Simulation summary

## Cu₂InIrO₆ [C2/c]
r²SCAN results
net moment: 0.00 μB per atom

## ScNbB₄ [Immm]
r²SCAN results
mean Bader charge (Sc): 1.55 e
mean Bader charge (Nb): 1.40 e
mean Bader charge (B): -0.74 e

## Ta₂AuZn [P4mm]
r²SCAN results
reflectance (450 nm): 52 %
reflectance (550 nm): 56 %
reflectance (633 nm): 61 %
reflectance (650 nm): 60 %

## CaYMg₂Au₄ [R3̄m]
r²SCAN results
interband ε2 (0.5 eV): 101
interband ε2 (0.75 eV): 54
interband ε2 (1 eV): 25
interband ε2 (1.25 eV): 12
interband ε2 (1.5 eV): 7.7
interband ε2 (2 eV): 5.5

## Sc6Ir5Ag [Immm]
r²SCAN results
theoretical band gap with spin-orbit coupling: 0.00 eV

## Ba₂Cu₂HfS₅ [C2/m]
r2SCAN + SOC results
valence spin splitting: 0.00 meV
valence spin splitting coefficient α: 0.00 eV Å
conduction spin splitting: 0.00 meV
conduction spin splitting coefficient α: 0.00 eV Å

## BaSr2VF8 [P2/m]
r2SCAN+U results
nearest neighbours (V–F): 2.11 Å
nearest neighbours (Sr–F): 2.41 Å
nearest neighbours (Ba–F): 2.57 Å

## NaLi2BeF6 [C2/c]
r²SCAN results
field gradient Vzz (Na): 1.15 ×10²¹ V/m²
field gradient's asymmetry (Na): 0.44
quadrupole coupling size (Na): 2.90 MHz
highest NQR line (Na): 1.50 MHz
field gradient Vzz (Li): -0.105 ×10²¹ V/m²
field gradient's asymmetry (Li): 0.69